DFT results

compound; space group; theory; E_f [eV per atom]
orthorhombic RuTiV2; Immm; r2SCAN+rVV10; -0.41
monoclinic AlGaP2; C2/m; r²SCAN; -0.41
hexagonal BaPPd; P6_3/mmc; r²SCAN; -1.08
tetragonal HfMoSn; I4/mmm; r²SCAN; -0.17